With HSE06 on r2SCAN geometries, we obtain for an O atom (bonded to 3 Ga; 2.24 Å from the defect) at an O vacancy (charge 0; the missing O was bonded to 3 Ga; nearest metals Ga at 1.1 Å, Ga at 1.7 Å, Ga at 2.6 Å, Ga at 3.1 Å and Ga at 3.5 Å) in a-Ga₂O₃ (remark: such values missed their lab check; a learned potential made the glass) an electric quadrupole coupling constant C_Q of the O-17 nucleus of 6.63 MHz.

Calculations on an O atom (bonded to 3 Ga; 3.75 Å from the defect) at interstitial H (charge +1; as a hydroxyl; nearest metals Ga at 2.5 Å, Ga at 2.5 Å, Ga at 2.7 Å, Ga at 2.7 Å and Ga at 2.8 Å) in amorphous In-Ga-Zn-O (In:Ga:Zn = 1:4:1) with r²SCAN (remark: such values missed their lab check; a learned potential made the glass) yield an electric quadrupole coupling constant C_Q of the O-17 nucleus of 4.60 MHz and an asymmetry parameter η of the electric field gradient tensor of 0.19.

With HSE06 on r2SCAN geometries, we obtain for an O atom (bonded to 3 In and 1 Zn; 2.58 Å from the defect) at interstitial H (charge +1; as a hydroxyl; nearest metals Zn at 2.4 Å, In at 2.7 Å, In at 2.9 Å, Zn at 2.9 Å and In at 2.9 Å) in a-InGaZnO₄ (remark: such values missed their lab check; a learned potential made the glass; includes a lasting rearrangement of the glass) an electric quadrupole coupling constant C_Q of the O-17 nucleus of 5.13 MHz.

With LAK on r2SCAN geometries, we obtain for an O atom (bonded to 1 Ga and 2 Zn at 1.84 to 1.95 Å) in amorphous In-Ga-Zn-O (In:Ga:Zn = 1:2:1) (pristine structure from quench run 1) (remark: such values missed their lab check; a learned potential made the glass) an electric quadrupole coupling constant C_Q of the O-17 nucleus of 5.26 MHz.

With LAK on r2SCAN geometries, we obtain for an O atom (bonded to 2 In and 1 Zn; to 2 In and 2 Zn without the defect; 3.52 Å from the defect) at interstitial H (charge +1; as a hydroxyl; nearest metals Zn at 2.3 Å, In at 2.3 Å, Zn at 2.4 Å, Ga at 2.7 Å and Zn at 3.0 Å) in amorphous In-Ga-Zn oxide (In:Ga:Zn = 2:1:3) (remark: such values missed their lab check; a learned potential made the glass) an electric quadrupole coupling constant C_Q of the O-17 nucleus of -2.86 MHz.

Calculations on an O atom (bonded to 1 In and 2 Ga at 1.85 to 2.22 Å) in amorphous In-Ga-Zn-O (In:Ga:Zn = 1:3:2) (pristine structure from quench run 2) with HSE06 on r2SCAN geometries (remark: such values missed their lab check; a learned potential made the glass) yield an electric quadrupole coupling constant C_Q of the O-17 nucleus of 5.07 MHz.

Calculations on an O atom (bonded to 1 In, 1 Ga and 2 Zn; 2.99 Å from the defect) at an O vacancy (charge 0; the missing O was bonded to 2 In and 1 Ga; nearest metals Ga at 1.4 Å, In at 1.8 Å, In at 2.3 Å, Zn at 2.7 Å and Zn at 3.4 Å) in amorphous In-Ga-Zn-O (In:Ga:Zn = 4:2:3) with r²SCAN (remark: such values missed their lab check; a learned potential made the glass; the sign means little, as η is near 1) yield an electric quadrupole coupling constant C_Q of the O-17 nucleus of -4.03 MHz and an asymmetry parameter η of the electric field gradient tensor of 0.90.

Calculations on an O atom (bonded to 1 In and 2 Zn; 2.94 Å from the defect) at an O vacancy holding one H (charge -1; as H on metal; the missing O was bonded to 1 In and 3 Zn; nearest metals Zn at 1.5 Å, Zn at 1.7 Å, Zn at 1.8 Å, Zn at 2.6 Å and Zn at 2.9 Å) in non-crystalline In-Zn oxide of metal composition In:Zn = 1:3 with HSE06 on r2SCAN geometries (remark: such values missed their lab check; a learned potential made the glass; metals trap two of the electrons, and in HSE06 such forms are almost never as stable as charge +1) yield an electric quadrupole coupling constant C_Q of the O-17 nucleus of 5.33 MHz.

Calculations on an O atom (bonded to 3 In and 1 Ga at 2.00 to 2.29 Å) in amorphous In-Ga-Zn-O (In:Ga:Zn = 2:1:1) (pristine structure from quench run 6) with r2SCAN with semicore states (remark: such values missed their lab check; a learned potential made the glass) yield an electric quadrupole coupling constant C_Q of the O-17 nucleus of 1.33 MHz.

Calculations on an O atom (bonded to 3 In; to 4 In without the defect; 3.43 Å from the defect) at an O vacancy (charge 0; the missing O was bonded to 1 In and 2 Ga; nearest metals Ga at 1.5 Å, In at 1.9 Å, Ga at 2.4 Å, Ga at 2.7 Å and Ga at 3.5 Å) in non-crystalline In-Ga oxide of metal composition In:Ga = 3:1 with LAK on r2SCAN geometries (remark: such values missed their lab check; a learned potential made the glass) yield an electric quadrupole coupling constant C_Q of the O-17 nucleus of 2.77 MHz.

With r²SCAN, we obtain for an O atom (bonded to 3 In at 2.05 to 2.20 Å) in non-crystalline In-Zn oxide of metal composition In:Zn = 1:1 (pristine structure from quench run 2) (remark: such values missed their lab check; a learned potential made the glass) an electric quadrupole coupling constant C_Q of the O-17 nucleus of 3.94 MHz and an asymmetry parameter η of the electric field gradient tensor of 0.69.

Calculations on an O atom (bonded to 4 In; 3.94 Å from the defect) at interstitial H (charge -1; as a hydroxyl; nearest metals Zn at 2.6 Å, In at 2.7 Å, In at 2.8 Å, In at 3.0 Å and Ga at 3.2 Å) in amorphous In-Ga-Zn-O (In:Ga:Zn = 2:2:1) with LAK on r2SCAN geometries (remark: such values missed their lab check; a learned potential made the glass; metals trap two of the electrons, and in HSE06 such forms are almost never as stable as charge +1; includes a lasting rearrangement of the glass) yield an electric quadrupole coupling constant C_Q of the O-17 nucleus of -3.02 MHz.

Calculations on an O atom (bonded to 4 Zn; 2.99 Å from the defect) at interstitial H (charge -1; as H on metal; nearest metals Zn at 1.7 Å, Zn at 1.7 Å, Ga at 2.6 Å, Zn at 2.7 Å and Ga at 3.0 Å) in amorphous In-Ga-Zn-O (In:Ga:Zn = 1:3:6) with r²SCAN (remark: such values missed their lab check; a learned potential made the glass; usually not the lowest form at this charge; the sign means little, as η is near 1) yield an electric quadrupole coupling constant C_Q of the O-17 nucleus of 2.50 MHz and an asymmetry parameter η of the electric field gradient tensor of 0.93.

Calculations on an O atom (bonded to 2 In and 2 Ga; 3.06 Å from the defect) at an O vacancy holding one H (charge -1; as H on metal; the missing O was bonded to 1 In and 2 Ga; nearest metals In at 1.5 Å, Ga at 1.7 Å, Ga at 2.7 Å, Ga at 3.5 Å and In at 3.7 Å) in non-crystalline In-Ga oxide of metal composition In:Ga = 1:1 with LAK on r2SCAN geometries (remark: such values missed their lab check; a learned potential made the glass; metals trap two of the electrons, and in HSE06 such forms are almost never as stable as charge +1) yield an electric quadrupole coupling constant C_Q of the O-17 nucleus of -2.54 MHz.

With HSE06 on r2SCAN geometries, we obtain for an O atom (of a hydroxyl; neighbours Ga at 1.98 Å (which has 5 O), Ga at 2.10 Å (5 O), In at 2.14 Å (6 O); H at 1.005 Å; 1.01 Å from the defect) at interstitial H (charge +1; as a hydroxyl; nearest metals Ga at 2.5 Å, Ga at 2.6 Å, In at 2.7 Å, In at 2.8 Å and In at 2.9 Å) in non-crystalline In-Ga oxide of metal composition In:Ga = 2:1 (remark: such values missed their lab check; a learned potential made the glass) an electric quadrupole coupling constant C_Q of the O-17 nucleus of -4.35 MHz and an asymmetry parameter η of the electric field gradient tensor of 0.37.

With HSE06 on r2SCAN geometries, we obtain for an O atom (bonded to 1 In and 3 Zn; 3.54 Å from the defect) at an O vacancy (charge +2; the missing O was bonded to 4 Zn; nearest metals Zn at 2.1 Å, Zn at 2.5 Å, Zn at 2.6 Å, Zn at 2.7 Å and Zn at 3.7 Å) in amorphous In-Zn oxide (In:Zn = 1:5) (remark: such values missed their lab check; a learned potential made the glass; includes a lasting rearrangement of the glass) an electric quadrupole coupling constant C_Q of the O-17 nucleus of 3.54 MHz.

With LAK on r2SCAN geometries, we obtain for an O atom (bonded to 3 In and 1 Ga; 2.84 Å from the defect) at an O vacancy (charge +2; the missing O was bonded to 1 In, 1 Ga and 2 Zn; nearest metals Zn at 2.0 Å, Zn at 2.3 Å, In at 2.6 Å, Ga at 2.9 Å and Ga at 3.2 Å) in amorphous In-Ga-Zn oxide (In:Ga:Zn = 5:1:3) (remark: such values missed their lab check; a learned potential made the glass; includes a lasting rearrangement of the glass; the sign means little, as η is near 1) an electric quadrupole coupling constant C_Q of the O-17 nucleus of 2.28 MHz.

With r²SCAN, we obtain for an O atom (bonded to 3 Ga; 1.59 Å from the defect) at an O vacancy (charge +2; the missing O was bonded to 3 Ga; nearest metals Ga at 2.0 Å, Ga at 2.1 Å, Ga at 2.5 Å, In at 3.0 Å and Ga at 3.3 Å) in non-crystalline In-Ga oxide of metal composition In:Ga = 1:5 (remark: such values missed their lab check; a learned potential made the glass) an electric quadrupole coupling constant C_Q of the O-17 nucleus of 6.32 MHz and an asymmetry parameter η of the electric field gradient tensor of 0.59.

Calculations on an O atom (bonded to 2 In and 2 Ga; 3.24 Å from the defect) at interstitial H (charge -1; as a hydroxyl; nearest metals Zn at 2.3 Å, Zn at 2.5 Å, In at 2.5 Å, In at 2.8 Å and Ga at 3.0 Å) in amorphous In-Ga-Zn-O (In:Ga:Zn = 3:1:1) with LAK on r2SCAN geometries (remark: such values missed their lab check; a learned potential made the glass; metals trap two of the electrons, and in HSE06 such forms are almost never as stable as charge +1; includes a lasting rearrangement of the glass) yield an electric quadrupole coupling constant C_Q of the O-17 nucleus of -1.64 MHz.

With LAK on r2SCAN geometries, we obtain for an O atom (bonded to 2 Ga and 1 Zn at 1.83 to 2.04 Å) in amorphous Ga-Zn oxide (Ga:Zn = 5:1) (defect-free, quenched sample 2) (remark: such values missed their lab check; a learned potential made the glass; the sign means little, as η is near 1) an electric quadrupole coupling constant C_Q of the O-17 nucleus of -4.73 MHz.

With HSE06 on r2SCAN geometries, we obtain for an O atom (bonded to 2 In and 2 Zn; 2.30 Å from the defect) at an O vacancy holding one H (charge -1; as H on metal; the missing O was bonded to 2 In and 2 Zn; nearest metals In at 1.6 Å, In at 1.9 Å, In at 2.5 Å, Zn at 2.5 Å and Zn at 2.8 Å) in amorphous In-Ga-Zn-O (In:Ga:Zn = 5:1:6) (remark: such values missed their lab check; a learned potential made the glass; it may ionize in a larger cell; metals trap two of the electrons, and in HSE06 such forms are almost never as stable as charge +1; includes a lasting rearrangement of the glass) an electric quadrupole coupling constant C_Q of the O-17 nucleus of 3.30 MHz.

Calculations on an O atom (bonded to 4 In at 2.19 to 2.25 Å) in non-crystalline In-Zn oxide of metal composition In:Zn = 5:1 (pristine structure from quench run 2) with r2SCAN with semicore states (remark: such values missed their lab check; a learned potential made the glass; the sign means little, as η is near 1) yield an electric quadrupole coupling constant C_Q of the O-17 nucleus of -1.40 MHz.

With LAK on r2SCAN geometries, we obtain for an O atom (bonded to 3 In and 1 Ga at 2.00 to 2.30 Å) in amorphous In-Ga-Zn oxide (In:Ga:Zn = 10:1:1) (defect-free, quenched sample 3) (remark: such values missed their lab check; a learned potential made the glass; the sign means little, as η is near 1) an electric quadrupole coupling constant C_Q of the O-17 nucleus of 0.76 MHz.

Calculations on an O atom (bonded to 2 Ga and 2 Zn; 2.68 Å from the defect) at interstitial H (charge -1; as H on metal; nearest metals Zn at 1.6 Å, Zn at 1.8 Å, Ga at 2.8 Å, Ga at 2.9 Å and Ga at 3.1 Å) in non-crystalline Ga-Zn oxide of metal composition Ga:Zn = 1:2 with r²SCAN (remark: such values missed their lab check; a learned potential made the glass; usually not the lowest form at this charge) yield an electric quadrupole coupling constant C_Q of the O-17 nucleus of 2.58 MHz and an asymmetry parameter η of the electric field gradient tensor of 0.39.

With HSE06 on r2SCAN geometries, we obtain for an O atom (bonded to 1 In and 2 Ga; 2.98 Å from the defect) at an O vacancy holding one H (charge +1; as H on metal; the missing O was bonded to 1 In and 2 Ga; nearest metals Ga at 1.7 Å, In at 2.0 Å, Ga at 2.8 Å, Ga at 2.9 Å and Ga at 3.3 Å) in amorphous In-Ga-Zn-O (In:Ga:Zn = 2:3:1) (remark: such values missed their lab check; a learned potential made the glass) an electric quadrupole coupling constant C_Q of the O-17 nucleus of -3.09 MHz.

With HSE06 on r2SCAN geometries, we obtain for an O atom (bonded to 2 In and 2 Ga; 2.68 Å from the defect) at interstitial H (charge -1; as H on metal; nearest metals Ga at 1.8 Å, In at 1.9 Å, In at 2.7 Å, Ga at 2.9 Å and Ga at 3.4 Å) in non-crystalline In-Ga oxide of metal composition In:Ga = 1:2 (remark: such values missed their lab check; a learned potential made the glass; usually not the lowest form at this charge) an electric quadrupole coupling constant C_Q of the O-17 nucleus of -2.23 MHz.

Calculations on an O atom (bonded to 4 In; 3.05 Å from the defect) at an O vacancy holding one H (charge -1; as H on metal; the missing O was bonded to 2 In, 1 Ga and 1 Zn; nearest metals Zn at 1.9 Å, Ga at 2.0 Å, In at 2.1 Å, In at 2.4 Å and Ga at 3.4 Å) in amorphous In-Ga-Zn-O (In:Ga:Zn = 3:1:2) with r²SCAN (remark: such values missed their lab check; a learned potential made the glass; it may ionize in a larger cell; metals trap two of the electrons, and in HSE06 such forms are almost never as stable as charge +1; the sign means little, as η is near 1) yield an electric quadrupole coupling constant C_Q of the O-17 nucleus of -2.12 MHz and an asymmetry parameter η of the electric field gradient tensor of 0.98.